Computed values

According to mBJ, rhombohedral Sn2LaTaO6 in R-3, No. 148 has a calculated smallest valence-to-conduction band gap at the same k-point of 3.333 eV. At the r2SCAN level, Mg2Cd2SSe2Te in Amm2 shows a calculated smallest valence-to-conduction band gap at the same k-point of 1.574 eV. According to MS-PBEl, cubic germanium disulfide in Fd-3m, No. 227 has a calculated smallest valence-to-conduction band gap at the same k-point of 0.900 eV. At the M08-HX level, trigonal NaLi2LaBi2 in P-3m1, No. 164 shows a calculated smallest valence-to-conduction band gap at the same k-point of 3.622 eV.